Calculated properties

When the 193Ir Mössbauer parameters of SrMg8Ir4 (I4/mmm, No. 139) is calculated with DFT-r2SCAN, the Ir quadrupole splitting is -6.39 mm/s, the V_zz(Ir) is -41.1 ×10²¹ V/m² and the Ir-site field-gradient asymmetry parameter is 0.23.
When a film of Zr3Si2 on CdZnTe2(001) is calculated with r2SCAN with HSE06 band edges (remark: this method failed its lab check), the n-type barrier height is 0.84 eV and the p-type barrier height is 0.64 eV.
We ran r2SCAN+SOC on electrons in K2ZrSi3O9 (P63/m) and found that its peak relaxation-time-normalized power factor at 300 K with S at least 100 μV K⁻¹ in absolute value is 3.0 ×10¹⁰ W/(m K² s).
When Ca5Ge2Sb (I4/mcm) is calculated with DFT-r2SCAN, the magnitude of C_Q(Sb) is 41.8 MHz and the highest-frequency Sb NQR line is 12.1 MHz.
When Mg3Pt12Si (P4/mmm, No. 123) is calculated with DFT-r2SCAN, the V_zz(Si) is -0.27 ×10²¹ V/m².
We ran DFT-r2SCAN on LiBa3Ru2O9 (Cmcm, No. 63) and found that its Weiss constant θ is -33 K and its fastest spin-wave speed is 23 km/s.
We ran HSE06+SOC on hole carriers in hexagonal elpasolite Cs2NaGaF6 (remark: The holes are so heavy that they may hop rather than move in bands, which the calculation assumes) and found that its (PF/τ)_max (300 K) is 3.5 ×10¹⁰ W/(m K² s), its (PF/τ)_max (600 K) is 4.4 ×10¹⁰ W/(m K² s) and its (PF/τ)_max (900 K) is 4.7 ×10¹⁰ W/(m K² s).
When Fe2Pd3Cu3 (Immm) is calculated with r2SCAN+SOC, the MAE/V is 0.39 MJ/m³, the magnetic anisotropy energy (MAE) is 0.13 meV per magnetic atom, the anisotropy field B_a is 1.3 T, the hardness parameter κ is 0.95 and the theoretical maximum energy product is 108 kJ/m³.
We ran r2SCAN+SOC on La5Co2Ni (I4/mcm, No. 140) and found that its magnetic anisotropy energy (MAE) is -0.20 meV per magnetic atom.
When the 197Au Mössbauer parameters of Sc2MgCu2Au2Al (P-4m2, No. 115) is calculated with DFT-r2SCAN, the Au quadrupole splitting is 0.63 mm/s, the V_zz(Au) is 5.72 ×10²¹ V/m² and the Au-site field-gradient asymmetry parameter is 0.43.
When a H-site vacancy in Hg(NO3)(OH) (P21/c, No. 14) is calculated with DFT-HSE06, the (+/0) thermodynamic transition level above the valence band edge is 1.34 eV, the (+/0) thermodynamic transition level below the conduction band edge is 2.44 eV, the (0/−) thermodynamic transition level above the valence band edge is 1.47 eV and the (0/−) thermodynamic transition level below the conduction band edge is 2.31 eV.
We ran DFT-HSE06 on a Ge-site vacancy in Na8GeAs4 (Fd-3m, No. 227) (remark: further charges may be stable) and found that its (2+/+) thermodynamic transition level above the valence band edge is 0.40 eV and its (2+/+) thermodynamic transition level below the conduction band edge is 0.30 eV.
We ran r2SCAN with HSE06 band edges on Cd on Mg's site in MgCd3O4 (P-43m) (in the growth that favours it most) and found that its formation energy (E_F = E_g/2) is -0.08 eV.
We ran r2SCAN+SOC on LaNbNi10 (Pmmm, No. 47) and found that its orbital magnetic moment of lanthanum with spins along c is -0.005 Bohr magnetons and its orbital magnetic moment of lanthanum with spins along the b axis is -0.005 Bohr magnetons.
When HgIBr3 (C2/m, No. 12) is calculated with r2SCAN+rVV10, the V_zz(Hg) is -53.0 ×10²¹ V/m², the Hg-site field-gradient asymmetry parameter is 0.09, the magnitude of C_Q(Hg) is 496 MHz and the highest-frequency Hg NQR line is 248 MHz.
We ran DFT-r2SCAN on ordered Hg0.5Zn0.5O (R-3m, No. 166) and found that its V_zz(Hg) is -76.0 ×10²¹ V/m², its Hg-site field-gradient asymmetry parameter is 0.00, its magnitude of C_Q(Hg) is 711 MHz and its highest-frequency Hg NQR line is 355 MHz.